Computed values

## α-cristobalite SiO2(101) with 4.9 × 10¹⁴ NH2 cm⁻², etch step (*O)SiF3 + Cl2(g) → *OCl + SiClF3(g) (Cl2 breaking the last Si-O back bond; once the site has reacted with 2 HF), cell area 1.63 nm²
r2SCAN+rVV10 results
remark: the surface is metastable, as it has a lower form; so low a frequency is only rough
lower limit for the imaginary reaction-coordinate frequency of the activated complex: 69 cm⁻¹